Computed values

| compound | space group | case | theory | remark | result | experiment |
|---|---|---|---|---|---|---|
| VIrSi2 | Pmc21 | - | DFT-LDA | doubtful: the average over energy may be far from the value at the Fermi level itself, and can even change the other way | density of states within about 0.2 eV of the Fermi level 0.500 states/eV per atom | - |
| face-centered cubic titanium | - | - | DFT (PBEsol) | - | density of states within about 0.2 eV of the Fermi level 1.644 states/eV per atom; mean Fermi velocity 3.566 10⁵ m/s; shear modulus (Hill average) 37.45 GPa; Young's modulus (Hill average) 101.3 GPa; elastic constant C11 139.0 GPa; elastic constant C12 101.7 GPa | Ti (P63/mmc): shear modulus = 43.8 GPa (293 K), Young's modulus = 120 GPa (polycrystal, 99.4 wt.% purity) |
| TiNbCN | P3m1 | - | DFT (PBEsol) | - | energy of formation -0.92 eV/atom | - |
| VTiSi2 | Pmm2 | +1.2% biaxial strain parallel to (010) | MACE-MPA-0 (machine-learned potential) | - | energy relative to the unstrained cell 1.981 meV/atom; mean in-plane stress, positive in tension 1.910 GPa | - |
| beta-LiAl | Fd-3m | - | PBEsol+D3(BJ) | - | density of states within about 0.2 eV of the Fermi level 0.192 states/eV per atom; mean Fermi velocity 5.272 10⁵ m/s | - |
| Ca2AsH | P-6m2 | at p = 6 GPa | SCAN | - | mean electron mass 1.27 m_e | - |
| NbGaPb2O6 | P4/mmm | - | DFT (PBE) | - | theoretical smallest direct gap 1.286 eV | - |
| BaSrDyNbO6 | F-43m | - | DFT (PBE) | - | energy of formation -3.03 eV/atom | - |
| Ru2SrBaO6 | Amm2 | +1% (010) biaxial strain, out-of-plane dimension fixed | rSCAN | - | theoretical band gap 0.00 eV | - |
| Ni4Co4Si3Ge | Pm | -2% [010] uniaxial strain | DFT (PBE) | - | lattice constant a 5.055 Å; lattice constant b 3.657 Å; lattice constant c 7.157 Å; density 7.875 g/cm³; mean distance to the nearest neighbour 2.307 Å; shortest distance from Si to its first shell of neighbours 2.257 Å | - |
| Zr2Hf3S10 | - | 2D form, uniaxially strained by +1.5% along a shortest lattice vector, transverse dimensions unchanged | r2SCAN meta-GGA | - | hole mass (harmonic mean over directions) 0.280 m_e; energy relative to the unstrained cell 2.144 meV/atom; uniaxial stress, positive in tension 1.244 N/m | - |
| Fe3NiB2 | Fmm2 | +1.12% shear strain between [001] and [100] | AM05 | - | density of states within about 0.2 eV of the Fermi level 0.741 states/eV per atom; spin polarisation near the Fermi level -19.59 %; largest spin moment on one atom 2.002 μB | - |
| Ag3Cu3In2 | Pmm2 | +1% uniaxial strain along [100] | DFT (PBEsol) | - | longest distance from Ag to its first shell of neighbours 3.177 Å; mean transverse strain -0.715 % | - |
| PdPtGeSi | Pm | - | SevenNet-0 (machine-learned potential) | - | volume 16.0 Å³/atom | - |
| copper | Fd-3m | - | DFT (PBE) | - | theoretical band gap 0.00 eV | Cu (phase not stated): band gap = 0 eV (a metal, no gap) |
| TaVSe5 | I4mm | - | DFT (PBEsol) | - | volume 36.1 Å³/atom | - |